Q: What does r2SCAN+rVV10 give for the reaction [C5H7O2]* + Ru(tmm)(CO)3 → [C5H7O2]Ru(tmm)(CO)2* + CO (Ru(tmm)(CO)3 = tricarbonyl(trimethylenemethane)ruthenium) at a full inhibitor layer of acetylacetone (enol) (bound by Hacac → C5H7O2* + H*; 2.6 per nm²), less one molecule per cell, on clean C54-TiSi2(001) (in-plane cell area 1.57 nm²) (remark: not checked against measurements; the slab has a lower form)?
A: The reaction energy (from the separated reactants to the adsorbed products) is -0.87 eV.

Task: estimate the HSE06-D3//r2SCAN+rVV10 result for SiMeCl3 adsorbed on hydroxylated anatase TiO2(001), with 4.7 terminal OH per nm² (coverage 0.78 per nm², intact) (remark: not checked against measurements; the real surface's reconstruction is left out).
Answer: adsorption energy (negative if bound) -0.90 eV

Task: estimate the a collision-limit estimate on CCSD(T)//PBE0-D3(BJ) result for the gas-phase reaction CrCl3 → CrCl2 + Cl (remark: not checked against measurements; a large T1 diagnostic).
Answer: log10 of an upper bound on the high-pressure rate constant in s⁻¹ (200 °C) -14.3, log10 of an upper bound on the high-pressure rate constant in s⁻¹ (300 °C) -8.9 and log10 of an upper bound on the high-pressure rate constant in s⁻¹ (400 °C) -5.1

Q: What does rev-vdW-DF2 with HSE06 band edges give for a S-on-N substitution (S_N) in YAl3N4 [Cm] (chemically ordered alloy, 2a site, 4 Al neighbors, mean bond length 2.02 Å, elemental reservoirs) (remark: not converged with the cell's size; not checked against measurements)?
A: The formation energy with Fermi level in mid gap is -0.80 eV and the most stable charge with Fermi level in mid gap is 1 e.

Task: estimate the one-shot HSE06 on r2SCAN+rVV10 orbitals and geometries result for a free-standing (101) film of 5 cation layers cut from tetragonal (P42/nmc) Hf0.5Zr0.5O2 (indexed on a 3.6 × 3.6 × 5.2 Å cell, Hf and Zr in alternate planes, bare) (remark: not checked against measurements; the k-mesh can miss a band edge).
Answer: ionisation energy (mean of both faces) 7.88 eV, electron affinity (mean of both faces) 2.25 eV and calculated band gap (counting any surface states) 5.6 eV

Q: What does r2SCAN+rVV10 give for the 180° polarization domain wall on (11-20) in wurtzite-structure Al0.833Sc0.083B0.083N (armchair inversion domain boundary, single random configuration of 240 sites) (remark: not checked against measurements)?
A: The wall energy is 248 mJ/m² and the mean barrier for the wall to move one step, held flat is 228 mJ/m².

Q: What does HSE give for a native Ga interstitial (Ga_i) in InGaZnO4 (indium gallium zinc oxide) [P2/m] (Ga and Zn ordered in rows, charge +2, spin 1/2, about Cs symmetry, nucleus: O with 1 Ga at 2.00 Å and 3 In at 2.12 to 2.21 Å, 2.12 Å from the atom with the most spin) (remark: this charge is never the stable one)?
A: The principal ¹⁷O hyperfine value (smallest in size) is -53.1 MHz, the principal ¹⁷O hyperfine value (middle in size) is -53.4 MHz, the principal ¹⁷O hyperfine value (largest in size) is -83.7 MHz and the core-polarization part of the isotropic ¹⁷O hyperfine coupling is 7.50 MHz.

Q: What does ωB97M-V//ωB97X-D3(BJ) give for the gas-phase ion-pair formation e⁻ + MoCl4(NMe2) → MoCl3(NMe2)⁺ + Cl⁻ + e⁻ (remark: not checked against measurements)?
A: The thermochemical threshold energy at 0 K is 6.23 eV.